compound & space group & theory & volume per atom [Å³ per atom] \\
\hline
RhAsTe & P2$_1$3, No. 198 & DFT-r2SCAN & 20 \\